First-principles data

Compound, Symmetry, Theory, Result
Sr3Au2Ga3, Cmcm, DFT (r2SCAN), DOS at the Fermi level 0.73 per eV per atom
LaP, P63/mmc, r2SCAN+rVV10, perceptual lightness L* 64; color coordinate a* 0.00; colour coordinate b* -3; C* 3
Ba3MgU2O9, P-3m1, r2SCAN+U, electron occupation of the 5p subshell per barium atom 5.9; normalized first moment of the occupied Ba 5p projected density of states about the VBM -12.22 eV; electron occupation of the 6d subshell per uranium atom 1.6; normalized first moment of the occupied U 6d projected density of states about the VBM -3.95 eV; electron occupation of the 5f subshell per uranium atom 2.6; normalized first moment of the occupied U 5f projected density of states about the VBM -1.65 eV
V2Ir9Cu, P4/mmm, DFT (r2SCAN), V 3d PDOS at E_F (states/eV/V atom) 0.51; Ir 5d PDOS at E_F (states/eV/Ir atom) 0.65; Cu 3d PDOS at E_F (states/eV/Cu atom) 0.30